We ran r²SCAN+rVV10 on the band of the Si-C stretch of CH2 bonded to C and Si (mixed with the skeletal bend at Si bonded to C, two Cl and O; one mode per cell) at the reacting site before the step O-H* + O-Si(nPr)Cl2* → (O)2Si(nPr)Cl* + HCl (earlier: Si(nPr)Cl3 binds at O-H and loses Cl as HCl) on a-SiO$_2$ surface at a coverage of 4.1 OH/nm² (cell area 1.5 nm²) (remark: not checked against measurements; one small patch, and a learned potential made the glass) and found that its infrared intensity (per cell, field normal to the surface) is 20 km/mol. When the band of the Ge-B stretch of BH2 bonded to Ge and Si (mixed with the Si-B stretch of BH2 bonded to Ge and Si; one mode per cell) at the reacting site after the step B2H6(g) → BH3* + BH3(g) (at the two atoms of one dimer (bare Si and bare Ge)) on otherwise H-covered Si(001)-2×1 (2.4 nm² cell) is calculated with DFT (PBEsol) (remark: not checked against measurements; the product may have lower forms; rough, from few k-points), the infrared intensity (per cell, summed over both in-plane directions) is 0.7 km/mol. When the band of the O-H stretch of weakly hydrogen-bonded OH bonded to Ga (one mode per cell) at the reacting site before the step O-H* + O-ZnEt* → (O)2Zn* + C2H6 (earlier: ZnEt2 binds at O-H and loses Et as C2H6) on amorphous InGaZnO4 with 6.9 OH per nm² (1.2 nm² cell) is calculated with DFT (PBEsol) (remark: not checked against measurements; one small patch, and a learned potential made the glass; rough, from few k-points), the infrared intensity (per cell, summed over both in-plane directions) is 440 km/mol. When the band of the Mo-Cl stretch of Cl bonded to Mo (one mode per cell) at the reacting site after the step MoO2Cl2 → MoO2Cl* + Cl* on clean p(2×2)-reconstructed Ge(100) surface with asymmetric dimers (cell area 1.3 nm²) is calculated with DFT (PBEsol) (remark: not checked against measurements; the product may have lower forms), the infrared intensity (per cell, field normal to the surface) is 39 km/mol. We ran rev-vdW-DF2 on the band of the Hf-O stretch of OH bonded to Hf (mixed with the motion of the slab's own bonds; one mode per cell) at the reacting site before the step O-H* + Ru(EtCp)(dmpd) → O-Ru(EtCp)* + Hdmpd (dmpd = 2,4-dimethylpentadienyl) on hydroxylated monoclinic HfO$_2$(-111) with terminal and bridging OH densities of 2.3 and 2.3 nm⁻² respectively (cell area 1.3 nm²) (remark: not checked against measurements; less sure, as it couples to atoms that were held) and found that its infrared intensity (per cell, field normal to the surface) is 21 km/mol. We ran DFT (PBEsol) on the band of the torsion of CH3 bonded to Si (mixed with the torsion of CH3 bonded to N; one mode per cell) at the reacting site after the step SiMe3* → SiMe2* + Me* (earlier: SiMe3(NMe2) dissociates at its bond to NMe2) on pristine Ru(0001) slab (cell area 1.0 nm²) (remark: not checked against measurements; the product may have lower forms) and found that its infrared intensity (per cell, field normal to the surface) is 0.3 km/mol. We ran DFT (PBEsol) on the band of the free N-H stretch of hydrogen-bonded NH2 bonded to Si (the lower in wavenumber of 2 such; one mode per cell) at the reacting site before the step N-H* + N-Hf(NH2)3* → (N)2Hf(NH2)2* + NH3 (earlier: HfCl4 binds at N-H and loses Cl as HCl, then NH3 replaces the grafted group's Cl with NH2, releasing HCl (three times)) on β-phase Si$_3$N$_4$ (0001) surface with areal densities of 6.0 NH$_2$/nm² and 6.0 NH/nm² (cell area 1.5 nm²) (remark: not checked against measurements; rough, from few k-points) and found that its infrared intensity (per cell, summed over both in-plane directions) is 27 km/mol. When the band of the rock of CH3 bonded to Si (mixed with the antisymmetric Si-C stretch of CH3 bonded to Si; the 2nd highest in wavenumber of 3 such; 2 modes per cell) at the reacting site after the step O-H* + SiMe3(NMe2) → O-SiMe3* + HNMe2 on hydroxylated α-Al$_2$O$_3$(1-102) surface with 4.1 terminal and 4.1 bridging OH groups per nm² (cell area 1.2 nm²) is calculated with rev-vdW-DF2 (remark: not checked against measurements; the product may have lower forms), the infrared intensity (per cell, field normal to the surface) is 2.1 km/mol.